Computed values

We ran r²SCAN with HSE06 band edges on an Al antisite on the Zn site (Al(Zn)) in ZnAl₂O₄ spinel (Fd3̄m) and found that its (0/+1) defect level above the top of the valence band is 5.92 eV.
When a H interstitial defect (Hᵢ) in La₂AgP₂O (C2/m) is calculated with hybrid DFT (HSE06), the (-1/+1) defect level above the top of the valence band is 0.24 eV and the (-1/+1) defect level below the bottom of the conduction band is 0.34 eV.
When a native O interstitial (Oᵢ) in Al₂Si₂O₇ (C2/c) is calculated with r²SCAN with HSE06 band edges, the (+1/+2) defect level above the top of the valence band is 0.65 eV.
We ran DD-RSH-CAM on vanadium on the Zr site in beta-ZrNBr and found that its (0/+1) defect level above the top of the valence band is 1.07 eV and its (0/+1) defect level below the bottom of the conduction band is 1.83 eV.
We ran hybrid DFT (HSE06) on Ag on Si's site in amorphous Si2N2O (mean over sites) (remark: this method failed its lab check in oxides; a learned potential made the glass) and found that its (-2/-1) defect level above the top of the valence band is 2.67 eV and its (-2/-1) defect level below the bottom of the conduction band is 2.02 eV.
When a native N interstitial (Nᵢ) in GaAl₂N₃ (Cc) is calculated with r²SCAN with HSE06 band edges (remark: further charges may be stable), the (+2/+3) defect level above the top of the valence band is 0.22 eV.
When vanadium on the Cu site in CuCdAlTe₃ (Cm) is calculated with hybrid DFT (HSE06), the (0/+1) defect level above the top of the valence band is 1.17 eV and the (0/+1) defect level below the bottom of the conduction band is 0.34 eV.
When Gd on the Hg site (Gd(Hg)) in MgHg₂S₃ (Imm2) is calculated with r²SCAN+rVV10 with HSE06 band edges (remark: 4f levels left out), the (0/+1) defect level above the top of the valence band is 1.53 eV and the (0/+1) defect level below the bottom of the conduction band is 0.01 eV.
We ran DD-RSH-CAM on a native P interstitial (Pᵢ) in wurtzite BP (P6₃mc) and found that its (0/+1) defect level above the top of the valence band is 0.77 eV, its (0/+1) defect level below the bottom of the conduction band is 0.97 eV, its (-1/0) defect level above the top of the valence band is 0.81 eV and its (-1/0) defect level below the bottom of the conduction band is 0.94 eV.
We ran hybrid DFT (HSE06) on Sn on Sb's site in Sb2Te3 (C2/m) (site 4i at 0.02 0 0.29) (remark: further charges may be stable) and found that its (-1/+1) defect level above the top of the valence band is 0.10 eV and its (-1/+1) defect level below the bottom of the conduction band is 0.42 eV.
We ran r²SCAN with HSE06 band edges on Ru on the Ti site (Ru(Ti)) in rutile TiO₂ (P4₂/mnm) and found that its (0/+1) defect level above the top of the valence band is 1.72 eV, its (0/+1) defect level below the bottom of the conduction band is 1.67 eV, its (-1/0) defect level above the top of the valence band is 2.18 eV, its (-1/0) defect level below the bottom of the conduction band is 1.20 eV, its (-2/-1) defect level above the top of the valence band is 2.49 eV and its (-2/-1) defect level below the bottom of the conduction band is 0.89 eV.
When the F vacancy (V(F)) in Ca₂BiF (P2₁/c) is calculated with hybrid DFT (HSE06), the (0/+1) defect level above the top of the valence band is 0.61 eV and the (0/+1) defect level below the bottom of the conduction band is 0.95 eV.